Calculated properties

With RPBE, we obtain for the (001) surface of Rh7PdZn6Te [P4mm] an adsorption energy of CO by RPBE of -1.24 eV.